First-principles data

VN in P-6m2, Cr migration by the interstitial mechanism by r2SCAN meta-GGA → chromium Bader net charge in the minimum-energy state 0.41 e, local magnetic moment on Cr in the most stable configuration 0 Bohr magnetons, ΔV_rel (ground state) 17.3 Å^3, closest Cr-N contact in the lowest-energy structure 1.65 Å, closest Cr-V contact in the lowest-energy structure 2.12 Å
cubic ruthenium aluminide in Pm3̄m, Cr-for-Al substitution by r2SCAN meta-GGA → QTAIM atomic charge q(Cr) 0.88 e, Cr site moment, m(Cr) 0 Bohr magnetons, nearest Cr–Ru separation 2.54 Å, nearest Cr–Al separation 3.00 Å
single Cr adatom on free-standing pristine monolayer 1H-WSe₂ under 2% biaxial tensile strain, at the relaxed adatom position by r²SCAN+rVV10 → electrons lost by Cr according to Bader charge analysis 0.49 e, local magnetic moment on the Cr atom from Hirshfeld partitioning 4.94 Bohr magnetons, total magnetization 6 Bohr magnetons, minimum Cr–Se separation 2.62 Å